Simulation summary

Task: estimate the DSH result for Ge substituting for Pb (Ge_Pb) in FrPbF3 (francium lead fluoride) [Pm-3m] (1 in 7).
Answer: theoretical largest energy gap near the Fermi level 5.176 eV and theoretical E_LUMO − E_HOMO 5.176 eV

Task: estimate the DFT-HSE06 result for Pb substituting for Sc (site 4 of 4) in YSc4AlN6 [Pm] (1 in 16).
Answer: theoretical largest energy gap near the Fermi level 1.501 eV and theoretical E_LUMO − E_HOMO 0.000 eV

Task: estimate the r2SCAN+D3(BJ) result for Sn substituting for Ga (Sn_Ga) (site 2 of 2) in GaAl3As4 (gallium aluminum arsenide) [P3m1] (12.5% Sn).
Answer: theoretical largest energy gap near the Fermi level 1.070 eV and theoretical E_LUMO − E_HOMO 0.000 eV
In experiments on undoped Ga0.25Al0.75As (alloy, F-43m), the band gap is 2.0 eV (300 K, indirect, Schottky barrier photoresponse).

Q: What does CAM-B3LYP give for P substituting for Se (P_Se) (site 4 of 4) in Ge3Se8Sn [C2] (1 in 24) (remark: doubtful)?
A: The theoretical largest energy gap near the Fermi level is 4.197 eV.

Task: estimate the DFT-r2SCAN result for a neutral Si-on-Zn antisite in Zn2GeSi2O8 [C2/m] (39-atom cell).
Answer: theoretical largest energy gap near the Fermi level 2.432 eV and theoretical E_LUMO − E_HOMO 1.211 eV

Q: What does DFT-r2SCAN give for Br substituting for Se (Br_Se) in Ag2BeSe4Si [I-4] (1 in 16)?
A: The theoretical largest energy gap near the Fermi level is 0.796 eV and the theoretical E_LUMO − E_HOMO is 0.796 eV.

Q: What does WC give for Rh substituting for Ta in double perovskite Sr2AlTaO6 [Fm-3m] (1 in 4)?
A: The theoretical largest energy gap near the Fermi level is 2.092 eV and the theoretical E_LUMO − E_HOMO is 0.000 eV.

Q: What does HISS give for Ge substituting for Si (Ge_Si) in Fe-langasite Ba3Fe3NbO14Si2 (1 in 4) (remark: not the ground state)?
A: The theoretical largest energy gap near the Fermi level is 4.521 eV, the theoretical E_LUMO − E_HOMO is 4.521 eV, the net spin magnetisation per cell is 30 μ_B and the maximum site-projected spin moment is 4.064 μ_B.

Task: estimate the DFT-HSE06 result for Cd substituting for Zn (Cd_Zn) in In2O6SiZn [R-3] (1 in 4).
Answer: theoretical largest energy gap near the Fermi level 3.204 eV and theoretical E_LUMO − E_HOMO 3.204 eV

Q: What does DFT-HSE06 give for a neutral S vacancy (V_S) (site 3 of 3) in Cd4S3Se [Pm] (32-atom cell)?
A: The theoretical largest energy gap near the Fermi level is 2.146 eV and the theoretical E_LUMO − E_HOMO is 2.146 eV.

Task: estimate the DFT-PBEsol result for a neutral Li interstitial (Li_i) in MgS4Se4Zn7 [P3m1] (48-atom cell).
Answer: theoretical largest energy gap near the Fermi level 1.188 eV and theoretical E_LUMO − E_HOMO 0.000 eV

Task: estimate the SOGGA11 result for Ta substituting for Cu (Ta_Cu) in CdCu2S4Si [Pmn2_1] (1 in 8) (remark: doubtful: the moment doesn't fit the electron count, so bands are partly filled on this k-mesh).
Answer: theoretical largest energy gap near the Fermi level 0.773 eV and theoretical E_LUMO − E_HOMO 0.000 eV
In experiments on undoped CdCu2S4Si (orthorhombic, Pmn21), the band gap is 2.45 eV.

Q: What does DFT-r2SCAN give for a neutral Te-on-Hg antisite (site 2 of 2) in Cd3Hg2Te5 [Cm] (30-atom cell)?
A: The theoretical largest energy gap near the Fermi level is 0.637 eV and the theoretical E_LUMO − E_HOMO is 0.637 eV.

Task: estimate the DFT-HSE06 result for Hg substituting for Ga (site 2 of 6) in a sheet of Ga6Te5Se (1 in 18).
Answer: theoretical largest energy gap near the Fermi level 1.410 eV, net spin magnetisation per cell 1 μ_B and maximum site-projected spin moment 0.131 μ_B

Task: estimate the DD-RSH-CAM result for Br2Cl2In2Pb [P-1].
Answer: theoretical largest energy gap near the Fermi level 3.059 eV and theoretical E_LUMO − E_HOMO 3.059 eV

Task: estimate the DFT-HSE06 result for K substituting for Ba in NaBa3RuO6 [R-3c] (1 in 12) (remark: not the ground state).
Answer: theoretical largest energy gap near the Fermi level 1.754 eV, net spin magnetisation per cell 11 μ_B and maximum site-projected spin moment 1.811 μ_B

Q: What does DFT-r2SCAN give for Sb substituting for Se (Sb_Se) in Au2Se4SiSr [I222] (6.25% Sb)?
A: The theoretical largest energy gap near the Fermi level is 0.677 eV and the theoretical E_LUMO − E_HOMO is 0.000 eV.

Task: estimate the DFT-HSE06 result for Hg3Zn5S8 (mercury zinc sulfide) [Pm].
Answer: theoretical largest energy gap near the Fermi level 1.813 eV and theoretical E_LUMO − E_HOMO 1.813 eV

Q: What does DFT-r2SCAN give for MgCdSe2 (magnesium cadmium selenide) [Cm]?
A: The theoretical largest energy gap near the Fermi level is 2.035 eV and the theoretical E_LUMO − E_HOMO is 2.035 eV.

Q: What does PBEsol+U give for a neutral Cl antisite on the N site (Cl_N) in C2ClN2NiRb [I4/mmm] (28-atom cell)?
A: The theoretical largest energy gap near the Fermi level is 0.821 eV and the theoretical E_LUMO − E_HOMO is 0.325 eV.

Q: What does DFT-r2SCAN give for a neutral U vacancy (V_U) in cesium diuranate [C2/m] (33-atom cell)?
A: The theoretical largest energy gap near the Fermi level is 1.332 eV and the theoretical E_LUMO − E_HOMO is 0.000 eV.

Q: What does DFT-r2SCAN give for O substituting for N in AcZn2PN4 [I-42m] (1 in 16)?
A: The theoretical largest energy gap near the Fermi level is 1.696 eV and the theoretical E_LUMO − E_HOMO is 0.000 eV.

Q: What does PBEsol+D3(BJ) give for Au substituting for Zn (Au_Zn) in Ga2SSe3Zn [P1] (1 in 5)?
A: The theoretical largest energy gap near the Fermi level is 1.387 eV and the theoretical E_LUMO − E_HOMO is 0.000 eV.

Q: What does EV93 give for N substituting for O (N_O) (4-fold site) in CrO8RbS2 [P-3] (1 in 24) (remark: doubtful: the moment doesn't fit the electron count, so bands are partly filled on this k-mesh)?
A: The theoretical largest energy gap near the Fermi level is 2.219 eV and the theoretical E_LUMO − E_HOMO is 0.000 eV.